Calculated properties

| Crystal | Symmetry | Case | Functional | Remark | Result |
|---|---|---|---|---|---|
| MnCo₄Ga₅ | P4/mmm, tetragonal | - | r²SCAN | without LO-TO splitting | highest phonon wavenumber at q = 0 (without LO–TO splitting) 258 cm⁻¹ |
| Hf2TiPd4As4 | Pm | electrons | HSE06+SOC | - | Seebeck coefficient at 300 K and a carrier concentration of 1e+18 cm⁻³ 2 uV/K; Seebeck coefficient at 300 K and a carrier concentration of 1e+19 cm⁻³ 1 uV/K; Seebeck coefficient at 300 K and a carrier concentration of 1e+20 cm⁻³ -6 uV/K; Seebeck coefficient at 300 K and a carrier concentration of 1e+21 cm⁻³ -30 uV/K |